First-principles data

TaTi4N4 in I4/m
functional: r²SCAN
states at the Fermi level: 0.40 per eV per atom

HfIr4Sn6 in I-42m
functional: r²SCAN
states at the Fermi level: 0.33 per eV per atom